Crystal & System & Functional & Remark & Result \\
\hline
Si$_{0.5}$Ge$_{0.5}$(100)-(2×1) with the dangling bond of every dimer atom saturated by one Cl & surface Si atom (bonded to 2 Si and Ge, and to O of the adsorbate; 3.4 Å below the adsorbate-free surface's top heavy atom) beside reacted O2 (split into 2 × O (on Si)), coverage 0.82 per nm² & r2SCAN+rVV10 & one random arrangement of the alloy; other products may be lower & Si-Si bond length (min) 2.36 Å; longest Si–Si bond length 2.37 Å; bond distance R(Si–Ge) 2.36 Å; surface–adsorbate Si–O bond length 1.64 Å \\
pristine C54 TiSi$_2$(001) & surface Si atom (bonded to 3 Si and 4 Ti, and to Si of the adsorbate; 0.1 Å above the adsorbate-free surface's top heavy atom) beside reacted SiMeCl3 (split into CH3Cl2Si (on Si and Ti) and Cl (on Ti)), coverage 0.64 per nm² & r2SCAN+rVV10 & the thin slab distorts; the surface is metastable, as it has a lower form; other products may be lower & Si-Si bond length (min) 2.55 Å; longest Si–Si bond length 2.62 Å; min. Si-Ti bond distance 2.63 Å; longest Si-Ti bond distance 2.95 Å; surface–adsorbate Si–Si bond distance 2.36 Å \\